Within HISS, V_O with added N near the a-SiO2/a-InGaZnO4 interface (3.1 Å into the a-InGaZnO4 from interface 2) (remark: one site in one model; the passivant doesn't stay bonded at the defect; includes a wider rearrangement of the stack; an unsure charge correction; its depth differs with its charge; the same calculation in HSE06 missed its lab check) is found to have a thermodynamic transition level ε(+5/0) relative to the valence band maximum of amorphous InGaZnO4 of 2.42 eV and a thermodynamic transition level ε(+5/-1) relative to the valence band maximum of amorphous InGaZnO4 of 2.43 eV.
Within HISS, substitutional zinc (Zn_Al) near the interface in an amorphous Al2O3-on-InGaZnO4 stack, both layers amorphous (at a depth of 2.0 Å in amorphous Al2O3 from interface 2, 4-fold coordinated by O) (remark: one site in one model; a metastable level in HSE06; involves a charge at which the stack's own anions bond to each other; not converged with the cell's size; the same calculation in HSE06 missed its lab check) is found to have a thermodynamic transition level ε(+1/0) relative to the valence band maximum of amorphous InGaZnO4 of 1.59 eV.
a vacant O site with 2 neighboring Hf exchanged for 2 Al near the boundary between an amorphous HfO2 film and the underlying amorphous InGaZnO4 (0.0 Å into the a-HfO2 from interface 1) was studied in r2SCAN (remark: one site in one model; one charge is only metastable; the glass itself may hold the carrier; the defect moves or rebonds away from this site; includes a wider rearrangement of the stack; an unsure charge correction; the same calculation in HSE06 missed its lab check), where its thermodynamic transition level ε(+1/0) relative to the valence band maximum of amorphous InGaZnO4 equals -0.04 eV.